substitutional Ti on the Rh site at the Σ3 (112)[1-10] symmetric tilt grain boundary of CsCl-type RhAl, solute replacing Rh at 1.4 Å from the GB plane, coverage of 1 atom per 0.87 nm²
functional: r²SCAN
remark: not checked against measurements
solute segregation energy, referenced to a substitutional site in bulk RhAl (negative values favour segregation): -0.68 eV

monoclinic (P21/c) Hf0.5Zr0.5O2 with Mg on 3.12% of the cation sites and compensating vacancies on 1.56% of the O sites, clamped to the polar phase's (001) plane at 0% biaxial strain, in its own lowest orientation, one quasi-random Zr16Hf15MgO63 cell
functional: HSE06 on r2SCAN+rVV10 geometries
remark: not checked against measurements
computed E_gap (counting any defect levels): 5.45 eV

gas-phase reaction SiH4 + H2S → SiH3(SH) + H2
functional: transition-state theory on ωB97M-V//PBE0-D3(BJ)
remark: not checked against measurements; the barrier from the reactants' complex may be much higher
decadic logarithm of the rate per molecule (s⁻¹) at T = 200 °C with 100 Pa of the co-reactant: -18.9
decadic logarithm of the rate per molecule (s⁻¹) at T = 300 °C with 100 Pa of the co-reactant: -14.9
decadic logarithm of the rate per molecule (s⁻¹) at T = 400 °C with 100 Pa of the co-reactant: -12.0

amorphous 5:1:6 indium-gallium-zinc oxide, O atom (bonded to 1 In and 3 Zn; 3.26 Å from the defect) at an O vacancy holding one H (charge -1; as H on metal; the missing O was bonded to 1 In, 1 Ga and 1 Zn; nearest metals In at 1.7 Å, In at 2.0 Å, In at 2.3 Å, Zn at 2.3 Å and Zn at 3.7 Å)
functional: r²SCAN
remark: such values missed their lab check; a learned potential made the glass; the structure isn't a minimum in HSE06; metals trap two of the electrons, and in HSE06 such forms are almost never as stable as charge +1
¹⁷O quadrupolar coupling constant C_Q: 2.24 MHz
electric field gradient asymmetry parameter: 0.18

W at the Σ13 (31-40)[0001] symmetric tilt grain boundary in hcp Ru, one solute atom per 0.83 nm²
functional: r²SCAN
remark: not checked against measurements; the host has moments that may be an artifact
segregation energy to the free surface, referenced to a substitutional solute in bulk Ru, without solute migration to another surface site after cleavage (negative favours segregation): 0.20 eV

reaction Ti(C6H6)* → Ti(cyclo[CCHCHCHCHCH])* + H* on N/Ti-terminated TiN(100)
functional: RPBE//rev-vdW-DF2
remark: this method puts whole depositions too far uphill
reaction energy with each species adsorbed separately: 1.17 eV

gas-phase dissociative attachment (e + Ga(OH)2 → OH⁻ + Ga(OH))
functional: CCSD(T)//ωB97X-D3(BJ)
remark: not checked against measurements
thermochemical threshold at 0 K: 0.37 eV

T-phase (P42/nmc) ZrO2 (112) film with 8 layers of metal ions and vacuum on both sides, Miller indices refer to a 3.6 × 3.6 × 5.2 Å cell, 1 O per 37 Å² cell on each surface replaced by 2 F each
functional: r2SCAN+rVV10
remark: not checked against measurements; it may have no barrier to the lower form; only metastable
effective coordination number in cation layer 1 from the surface, averaged over both faces: 5.6
effective coordination number in cation layer 2 from the surface, averaged over both faces: 6.1
effective coordination number in cation layer 3 from the surface, averaged over both faces: 6.8
effective coordination number in cation layer 4 from the surface, averaged over both faces: 6.4

the reaction SiHBr3* → SiBr3* + H* on Mo(321)
functional: harmonic transition-state theory on r2SCAN+rVV10//rev-vdW-DF2
remark: the same calculation in rev-vdW-DF2 missed its lab check on barriers; it probably has a faster way to split; only an estimate, as no saddle converged; a reactant or product has no intact minimum
common logarithm of the rate constant of the back reaction in s⁻¹ per site, at 300 °C and unit coverages: -3.2

Cu (space group Fm-3m, No. 225), vacancy-mediated jump of one Ge solute atom into an adjacent vacant Cu site, jump vector (0, 0.5, 0.5) in fractional coordinates, jump length 2.53 Å
functional: r2SCAN + a wind-force scattering model
remark: this method missed its lab check
K (= Z*_w·ρ, j ∥ jump direction, negative along the electron flow): -315 uOhm cm

W on S's site in free-standing monolayer WS2 (2H) under 2% biaxial tension
functional: rev-vdW-DF2
favoured charge state q for E_F in the middle of the gap: 0.00 e

gaseous MoCl5(NH2), name: amidopentachloromolybdenum
functional: binary-encounter-Bethe (BEB) theory on Hartree-Fock orbitals with an ωB97M-V threshold
remark: not checked against measurements; Hartree-Fock's electronic state may differ from DFT's
maximum total ionisation cross section by electron impact: 21.2 Å²
electron energy E_max at peak ionization cross section: 74 eV

RuAl (space group Pm-3m, No. 221), manganese diffusing by the vacancy mechanism, occupying the Al lattice site, associated with a missing Al atom
functional: optB86b-vdW on r2SCAN geometries
remark: not checked against measurements; activation energies built on it missed their lab check
activation energy for migration in three dimensions: 3.92 eV
peak energy of the highest impurity–vacancy exchange step, measured from the most strongly bound impurity–vacancy pair: 3.92 eV

Mo3Al (space group Pm-3n, No. 223), nickel dopant on a molybdenum site (Ni_Mo)
functional: RPBE
remark: not checked against measurements
formation energy relative to the most stable Ni site in the extreme Mo-rich limit, where a native defect has zero formation energy: 1.67 eV
formation energy relative to the most stable Ni site in the extreme Al-rich limit, where a native defect has zero formation energy: 0.00 eV
formation energy above that of the most favorable Ni site, for chemical potentials at the middle of their allowed range: 0.41 eV

surface reaction HCHO_ads → HCO_ads + H_ads on CoAl(110), Al/Co termination
functional: harmonic transition-state theory on optB88-vdW//rev-vdW-DF2
remark: the same calculation in rev-vdW-DF2 missed its lab check on barriers
log10 of the forward rate constant in s⁻¹ at 200 °C: 12.9
log10 of the forward rate constant in s⁻¹ at 300 °C: 13.0
log10 of the forward rate constant in s⁻¹ at 400 °C: 13.1
common logarithm of the rate constant of the back reaction in s⁻¹ per site, at 300 °C and unit coverages: 7.6
log10 of the reaction probability per incident gas molecule at 300 °C: 0.0

clean C54 TiSi2(001) surface, surface Ti atom (bonded to 8 Si, and to O of the adsorbate; level with the adsorbate-free surface's top heavy atom) beside intact adsorbed MeOH, at a coverage of 0.64/nm²
functional: r2SCAN ΔSCF on r2SCAN+rVV10 geometries
remark: its lab check passed, but had no case like this; the thin slab distorts; the surface is metastable, as it has a lower form; its calibration, in a metal, may not carry over
BE(Ti 2p3/2) relative to the Fermi edge with single-line experimental calibration: 454.02 eV

oxygen vacancy with 2 incorporated fluorine atoms near the interface of amorphous SiO2 on amorphous InGaZnO4, 0.7 angstroms inside the InGaZnO4 (amorphous) from interface 2
functional: HSE
remark: one site in one model; a lower structure may be missing; not checked against measurements
defect passivation energy, F2 molecule reference, mid-gap Fermi level of amorphous InGaZnO4 (negative = energy released): -5.02 eV
energy change on passivating with 2 HF and liberating H2 (negative if exothermic), E_F at mid-gap of amorphous InGaZnO4: 0.79 eV

amorphous 2:1:1 indium-gallium-zinc oxide, O atom (bonded to 2 Ga and 1 Zn; 3.78 Å from the defect) at interstitial H (charge -1; as a hydroxyl; nearest metals Zn at 2.4 Å, Zn at 2.5 Å, In at 2.6 Å, In at 2.8 Å and In at 3.0 Å)
functional: HSE06 on r2SCAN geometries
remark: such values missed their lab check; a learned potential made the glass; metals trap two of the electrons, and in HSE06 such forms are almost never as stable as charge +1
¹⁷O quadrupolar coupling constant C_Q: 4.07 MHz

Mg2Ru5B4 (space group Pbam, No. 55), at the r2SCAN equilibrium geometry, lattice constants ordered c < a < b
functional: r²SCAN
ballistic conductance per unit area across the (001) plane: 0.553 ×10¹⁵ S/m²
ballistic conductance per unit area across the (100) plane: 0.268 ×10¹⁵ S/m²
ballistic conductance per unit area across the (010) plane: 0.408 ×10¹⁵ S/m²
ballistic conductance per unit area across the (110) plane: 0.347 ×10¹⁵ S/m²
ballistic conductance per unit area across the (101) plane: 0.536 ×10¹⁵ S/m²
ballistic conductance per unit area across the (011) plane: 0.546 ×10¹⁵ S/m²

vacancy-compensated Be-doped Pca2₁ ZrO2, Be on 3.12% of cation sites and vacancies on 1.56% of O sites, (111)-oriented film, ε = 0% (biaxial), one Zr31BeO63 special quasirandom structure, monodomain, x1 along the long cell axis, x3 along P referenced to fluorite
functional: r²SCAN
remark: not checked against measurements
stiffness coefficient C11: 324 GPa
stiffness coefficient C22: 358 GPa
stiffness coefficient C33: 347 GPa
stiffness coefficient C23: 111 GPa
stiffness coefficient C13: 100 GPa
stiffness coefficient C12: 129 GPa

amorphous In-Ga-Zn oxide (In:Ga:Zn = 1:3:6), O atom (neighbours Ga at 1.84 Å (which has 4 O), Zn at 1.88 Å (3 O), Zn at 1.97 Å (5 O); 2.45 Å from the defect) at interstitial H (charge 0; as H on metal; nearest metals Zn at 1.7 Å, Zn at 1.7 Å, Ga at 2.8 Å, Zn at 2.8 Å and Zn at 3.1 Å)
functional: HSE06 on r2SCAN geometries
remark: a learned potential made the glass; the structure isn't a minimum in HSE06; this form is never the stable one in HSE06
site-projected s spin magnetisation (PAW sphere): 0.004 electrons
p spin population ρ_p inside the atom's PAW sphere: 0.115 electrons

oxidative addition RhCl(PF3)2(g) + SiH2Cl2(g) → Rh(SiH2Cl)Cl2(PF3)2(g)
functional: transition-state theory with Eckart tunneling on r2SCAN-D4//ωB97X-D3(BJ)
remark: the same calculation in ωB97M-V missed its lab check on rates; overstated, as the saddle lies below the reactants; may be far slower at low pressure
log10(k_∞/cm³ molecule⁻¹ s⁻¹) at 100 °C: -10.3
log10(k_∞/cm³ molecule⁻¹ s⁻¹) at 200 °C: -11.4
log10(k_∞/cm³ molecule⁻¹ s⁻¹) at 300 °C: -12.2
log10(k_∞/cm³ molecule⁻¹ s⁻¹) at 400 °C: -12.7

4H-SiC (space group P63mc, No. 186), interstitial oxygen atom neighboring an interstitial oxygen atom (O_i–O_i), 4H polytype, charge -1, spin 1/2, about C1 symmetry, nucleus: Si with 4 C at 1.86 to 1.90 Å, 1.86 Å from the atom with the most spin
functional: HSE
remark: this charge is never the stable one; the isotropic part lacks core polarization
²⁹Si HFC A_xx (principal value of smallest magnitude): 10.1 MHz
²⁹Si A-tensor principal component of second-largest magnitude: 16.1 MHz
largest-magnitude principal value of the ²⁹Si hyperfine tensor: 16.5 MHz

Y4RuCd (space group F-43m), r2SCAN structure
functional: GGA-PBEsol
ballistic conductance per unit area across the (001) plane: 0.121 ×10¹⁵ S/m²
ballistic conductance per unit area across the (110) plane: 0.121 ×10¹⁵ S/m²
ballistic conductance per unit area across the (111) plane: 0.120 ×10¹⁵ S/m²

Ir2P (space group Fm-3m)
functional: HSE
remark: not checked against measurements; the lattice has imaginary phonons at 295 K in one or more functionals
ballistic conductance per unit area across the (001) plane: 0.782 ×10¹⁵ S/m²
ballistic conductance per unit area across the (110) plane: 0.808 ×10¹⁵ S/m²
ballistic conductance per unit area across the (111) plane: 0.827 ×10¹⁵ S/m²
average Sharvin conductance per unit area over all plane orientations: 0.805 ×10¹⁵ S/m²

gas-phase reaction AlCl2(NMe2) → AlCl(NMe2) + Cl
functional: a collision-limit estimate on PBE0-D3(BJ)
remark: not checked against measurements
log10 k_∞ (s⁻¹), upper bound, 200 °C: -36.0
log10 k_∞ (s⁻¹), upper bound, 300 °C: -26.7
log10 k_∞ (s⁻¹), upper bound, 400 °C: -20.2

monoclinic HfO2, interstitial gold atom (Au_i), charge 0, spin 1/2, about C1 symmetry, nucleus: O with 3 Hf at 2.12 to 2.23 Å and 1 Au at 2.26 Å, 2.26 Å from the atom with the most spin
functional: PBEsol on HSE06 geometries
remark: this charge is never the stable one
isotropic hyperfine parameter a for ¹⁷O: -37.3 MHz
anisotropic ¹⁷O hyperfine coupling constant b (A∥ = a + 2b): -28.8 MHz
¹⁷O quadrupolar coupling constant C_Q: -2.82 MHz
integrated spin magnetization in the atom's Voronoi volume: 0.176 electrons

wurtzite AlN (space group P63mc), Sn migration by the vacancy mechanism, path: the lowest for long-range travel within one plane, on Al's site, paired with a vacancy of Al, charge -2
functional: r²SCAN
remark: a rival form or path lies close; not checked against measurements
E_m(ΔV/V_0 = -1.5%, hydrostatic strain): 2.718 eV
E_m(ΔV/V_0 = +1.5%, hydrostatic strain): 2.703 eV
hopping barrier for (001) biaxial strain of -2%: 2.654 eV
hopping barrier for (001) biaxial strain of +2%: 2.703 eV
activation energy for migration in the most favorable orientation, uniaxially stressed along [100] to -1% strain: 2.686 eV
activation energy for migration in the most favorable orientation, uniaxially stressed along [100] to +1% strain: 2.685 eV

2H-MoSe2 (P63/mmc) with 6.25% of the Se atoms replaced by N (2.0×10²¹ cm⁻³), bulk layered material, ordered neutral dopants, lattice constants fixed at pristine r2SCAN+rVV10 values, SOC neglected
functional: LAK on r2SCAN+rVV10 geometries
remark: not checked against measurements; its carriers are neither clearly free nor bound; the valence band edge is ill-defined
energy of the lowest VBM-derived level in the doped crystal relative to the undoped VBM: -0.365 eV
spectral weight of the lowest sublevel of the split valence band edge: 56 %
doping-induced shift of the second-lowest VBM-derived level: 1.065 eV
Bloch spectral weight of the second level of the split VBM in order of increasing energy: 32 %

gas-phase dissociative ionization e⁻ + InMeI → InMe⁺ + I + 2 e⁻
functional: ωB97M-V//ωB97X-D3(BJ)
remark: not checked against measurements
thermochemical threshold at 0 K: 8.99 eV

In-site Al with added H close to the a-HfO2/a-In3GaZn2O8 interface, 3.3 angstroms inside the In3GaZn2O8 (amorphous) from interface 1
functional: HSE
remark: one site in one model; shallow levels aren't counted; includes a wider rearrangement of the stack; its depth differs with its charge
preferred charge state for a Fermi level at the valence band top of amorphous In3GaZn2O8: 3 e
stable charge state with the Fermi level at the conduction band minimum of a-In3GaZn2O8: 1 e

amorphous 3:1:2 indium-gallium-zinc oxide, O atom (bonded to 3 In and 1 Ga; 3.34 Å from the defect) at an O vacancy holding two H (charge +2; as one H on metal and a hydroxyl; the missing O was bonded to 2 In, 1 Ga and 1 Zn; nearest metals In at 2.0 Å, In at 2.2 Å, Ga at 2.2 Å, Zn at 2.9 Å and Ga at 3.4 Å)
functional: r²SCAN
remark: such values missed their lab check; a learned potential made the glass; the sign means little, as η is near 1
¹⁷O quadrupolar coupling constant C_Q: 3.43 MHz
electric field gradient asymmetry parameter: 0.98